First-principles data

Q: What does HSE06 give for Na substituting for Ti in TiPd2 (I4/mmm) (1 in 9)?
A: The DOS near EF (about ±0.4 eV) is 0.471 states/eV per atom.

Q: What does r²SCAN give for Nb₄WC₂N₃ (P3m1)?
A: The DOS near EF (about ±0.4 eV) is 0.319 states/eV per atom.